r2SCAN predicts that Nb4Ge2C in Pbam has an interband ε2 (3 eV) of 17 and an interband ε2 (5 eV) of 12.
r2SCAN predicts that PdAu3Zn4 in Pmma has a states at Fermi level with spin-orbit coupling of 0.27 per eV per atom.
r2SCAN gives Ca2LaY in P4mm an interband ε2 (0.5 eV) of 75, an interband ε2 (0.75 eV) of 56, an interband ε2 (1 eV) of 35, an interband ε2 (1.25 eV) of 30, an interband ε2 (1.5 eV) of 22 and an interband ε2 (2 eV) of 14.
r2SCAN predicts that Mg8RuAu2 in Immm has an elastic constant (C44) of 56.9 GPa, an elastic constant (C55) of 50.5 GPa and an elastic constant (C66) of 35.8 GPa.
r2SCAN+rVV10 gives rocksalt cesium bromide in Fm-3m a distance to the next valence band of 0.00 eV.
r2SCAN+U predicts that Ti2VO4 in Fdd2 has a Curie temperature of 382 K, a mean field temperature of 736 K, a Curie Weiss temperature of -720 K, a magnon bandwidth of 292 meV, a spin wave stiffness of 769 meV Å² and an exchange stiffness of 4.1 pJ/m.
r2SCAN predicts that ThCuIn in F-43m has an electrons per atom (filled shells, Th 6d) of 3.0, a band centre from the Fermi level (filled shells, Th 6d) of -2.08 eV, an electrons per atom (filled shells, Th 5f) of 0.4, a band centre from the Fermi level (filled shells, Th 5f) of -1.70 eV, an electrons per atom (filled shells, Cu 3d) of 9.6 and a band centre from the Fermi level (filled shells, Cu 3d) of -3.51 eV.
r2SCAN + SOC predicts that C3H10Br3HgN in P21/c has a valence spin splitting of 0.00 meV, a valence spin splitting coefficient α of 0.00 eV Å, a conduction spin splitting of 0.00 meV and a conduction spin splitting coefficient α of 0.00 eV Å.
r2SCAN+rVV10 gives C16H16I2O14Zn2 in C2 a shear modulus of 10.1 GPa, a Young's modulus of 25.9 GPa, a Poisson ratio of 0.28, a density of 2.37 g/cm³, a hydrostatic bulk modulus of 17.5 GPa and a universal anisotropy index of 2.2.
r2SCAN predicts that the 119Sn Mössbauer spectrum of Hf2Ni9Sn in P4/mmm has an isomer shift against CaSnO3 or SnO2 (Sn) of 1.38 mm/s, a quadrupole splitting (Sn) of -0.09 mm/s, a field gradient Vzz (Sn) of 1.03 ×10²¹ V/m² and a field gradient's asymmetry (Sn) of 0.00.
r2SCAN predicts that HfZr3Pt2 in P4mm has a mean Bader charge (Pt) of -1.84 e.
r2SCAN+U gives MnCrV4O12 in P1 a Neel temperature of 63 K, a mean field temperature of 160 K, a Curie Weiss temperature of 63 K, a magnon bandwidth of 123 meV, a fastest magnon speed of 1.3 km/s and a slowest magnon speed of 0.46 km/s.
r2SCAN gives Hf2MoCu in Fm-3m a wavelength (dip in reflectance) of 430 nm and a reflectance (dip in reflectance) of 39 %.
r2SCAN gives Ta3Mn3C in I41md a nearest neighbours (Ta–C) of 2.17 Å and a nearest neighbours (Mn–Mn) of 2.40 Å.
r2SCAN predicts that YRhPtSi2 in P4/nmm has an electrons per atom (filled shells, Y 4d) of 2.1, a band centre from the Fermi level (filled shells, Y 4d) of -2.99 eV, an electrons per atom (filled shells, Rh 4d) of 8.4, a band centre from the Fermi level (filled shells, Rh 4d) of -3.36 eV, an electrons per atom (filled shells, Pt 5d) of 8.9 and a band centre from the Fermi level (filled shells, Pt 5d) of -4.91 eV.
r2SCAN predicts that Pt2CuZn in Fm-3m has a reflectance (450 nm) of 54 %, a reflectance (550 nm) of 60 %, a reflectance (633 nm) of 59 % and a reflectance (650 nm) of 59 %.